First-principles data

Task: estimate the DFT-r2SCAN result for Y4NiGa3 (space group Pmm2).
Answer: ρλ along the worst axis 65.3 ×10⁻¹⁶ Ω m² and spin polarization of the current -6 %

Q: What does r2SCAN+rVV10 give for La4RhSe2S (space group P2/m)?
A: The ρλ along the worst axis is 40.0 ×10⁻¹⁶ Ω m².

Task: estimate the DFT-r2SCAN result for uranium nitride (space group R-3m, rhombohedral).
Answer: ρλ along the worst axis 16.4 ×10⁻¹⁶ Ω m²

Q: What does DFT-r2SCAN give for Ni3Cu (space group I4/mmm, tetragonal)?
A: The ρλ along the worst axis is 9.21 ×10⁻¹⁶ Ω m² and the spin polarization of the current is 60 %.